crystal  space group  case  functional  result  measured
orthorhombic BTO  -  +2.4% (100) biaxial strain  revPBE  wavenumber of the lowest-lying optical phonon at the Brillouin zone centre (negative if imaginary) 125.7 cm-1  -
tetragonal ScCu2  I4/mmm  -  PW91  wavenumber of the lowest-lying optical phonon at the Brillouin zone centre (negative if imaginary) 160.5 cm-1  -
trigonal TaW2CN2  P3m1  -  PET-OMat-S (machine-learned potential)  wavenumber of the lowest-lying optical phonon at the Brillouin zone centre (negative if imaginary) 99.21 cm-1  -
B2 nickel monoaluminide  Pm-3m  +1% uniaxial strain parallel to [111]  EAM (force field)  wavenumber of the lowest-lying optical phonon at the Brillouin zone centre (negative if imaginary) 260.4 cm-1  -
rhombohedral WSSe  R3m  -0.75% (0001) biaxial strain  GFN1-xTB (tight binding)  wavenumber of the lowest-lying optical phonon at the Brillouin zone centre (negative if imaginary) 215.5 cm-1  -
gamma-copper(I) bromide  F-43m  biaxially strained by +3% in the (001) plane, cell otherwise fixed  PET-OMAD-S (machine-learned potential)  wavenumber of the lowest-lying optical phonon at the Brillouin zone centre (negative if imaginary) 112.2 cm-1  -
cubic Cu3HgC  Pm-3m  biaxially strained by +2.4% in the (001) plane, cell otherwise fixed  MACE-MPA-0 (machine-learned potential)  wavenumber of the lowest-lying optical phonon at the Brillouin zone centre (negative if imaginary) 75.16 cm-1  -
trigonal ZrW5N6  P-31m  -  DFT (PBE)  wavenumber of the lowest-lying optical phonon at the Brillouin zone centre (negative if imaginary) 82.38 cm-1  -
1T-TaSe2  P-3m1  +1% biaxial strain in the (0001) plane  rev-vdW-DF2  wavenumber of the lowest-lying optical phonon at the Brillouin zone centre (negative if imaginary) 145.3 cm-1  -
rhombohedral zinc germanium nitride  R3m  under uniaxial strain of +2% in the [0001] direction, other dimensions fixed  PET-OMAD-S+D3(BJ) (machine-learned potential)  wavenumber of the lowest-lying optical phonon at the Brillouin zone centre (negative if imaginary) 115.8 cm-1  -
orthorhombic chromium monoboride  -  -1% uniaxial strain parallel to [010]  DFT (PBEsol)  wavenumber of the lowest-lying optical phonon at the Brillouin zone centre (negative if imaginary) 289.1 cm-1  -
monoclinic Sn4Se5S3  Cm  under uniaxial strain of +4.5% in the [001] direction, other dimensions fixed  PBE+D3(BJ)  wavenumber of the lowest-lying optical phonon at the Brillouin zone centre (negative if imaginary) 58.64 cm-1  -
orthorhombic Al4NAs2Sb  Pmm2  -  PET-OMAD-S (machine-learned potential)  wavenumber of the lowest-lying optical phonon at the Brillouin zone centre (negative if imaginary) 53.60 cm-1  -
orthorhombic Ag3Cu3Pb2  Pmm2  -  PET-OMat-S (machine-learned potential)  wavenumber of the lowest-lying optical phonon at the Brillouin zone centre (negative if imaginary) 27.30 cm-1  -
monoclinic GeSi2O6  C2  applied [010]–[100] shear of +1.5%  PET-OMat-S (machine-learned potential)  wavenumber of the lowest-lying optical phonon at the Brillouin zone centre (negative if imaginary) 119.3 cm-1  -
CaH2O2  -  2D form, in-plane εxx = εyy = -1.5%  PET-OMat-S (machine-learned potential)  wavenumber of the lowest-lying optical phonon at the Brillouin zone centre (negative if imaginary) 239.4 cm-1  -
orthorhombic K4As3  Cmcm  -  PET-OMat-S (machine-learned potential)  wavenumber of the lowest-lying optical phonon at the Brillouin zone centre (negative if imaginary) 36.89 cm-1  -
tetragonal Sc2InAlN4  I-4m2  +1.6% (100) biaxial strain  DFT (PBEsol)  wavenumber of the lowest-lying optical phonon at the Brillouin zone centre (negative if imaginary) -177.3 cm-1; mean high-frequency relative permittivity 8.718; directionally averaged long-wavelength refractive index 2.953  -
cubic Mg2TlGa  F-43m  -  PET-OMat-S (machine-learned potential)  wavenumber of the lowest-lying optical phonon at the Brillouin zone centre (negative if imaginary) 80.80 cm-1  -
monoclinic Bi4PO4Br  C2/m  -  MACE-MPA-0 (machine-learned potential)  wavenumber of the lowest-lying optical phonon at the Brillouin zone centre (negative if imaginary) -57.17 cm-1  -
trigonal Pb3S2Se  P-3m1  -  DFT (PBEsol)  wavenumber of the lowest-lying optical phonon at the Brillouin zone centre (negative if imaginary) 46.40 cm-1  -
trigonal silica  P3121  biaxially strained by +3.6% in the (0001) plane, cell otherwise fixed  DFT-LDA  wavenumber of the lowest-lying optical phonon at the Brillouin zone centre (negative if imaginary) 106.8 cm-1; mean high-frequency relative permittivity 2.433; directionally averaged long-wavelength refractive index 1.560; extraordinary minus ordinary refractive index 0.000  unstrained SiO2 (quartz, P3121): refractive index 1.553 (at 589.3 nm, 293 K), size of the birefringence 0.009 (approximate value); unstrained SiO2 (α-quartz, P3121): electronic permittivity 2.4
Sb2SeTe2  -  sheet, +1.2% biaxial strain in its plane  DFT-LDA  wavenumber of the lowest-lying optical phonon at the Brillouin zone centre (negative if imaginary) 51.04 cm-1  -
tetragonal CaPd2P2  I4/mmm  +1% (001) biaxial strain  DFT (PBEsol)  wavenumber of the lowest-lying optical phonon at the Brillouin zone centre (negative if imaginary) 86.24 cm-1  -